Calculated properties

Within r2SCAN on r2SCAN+rVV10 geometries, a surface Zn atom (bonded to 4 O; 1.2 Å below the adsorbate-free surface's top heavy atom; one of 5 alike) beside reacted SiHMe3 (split into C3H9Si (on O) and H (on Zn)) on hydroxylated wurtzite ZnO(0001), with 5.6 bridging OH per nm² (coverage 0.92 per nm²) (remark: the slab has an unscreened polarization field; other products may be lower) is found to have a Bader charge of Zn (ground state) of 1.29 e, a Bader charge of Zn (with the core hole, counting its charge) of 1.86 e and a range of the initial-state Zn 2p3/2 shifts over the like atoms (highest less lowest) of 0.51 eV.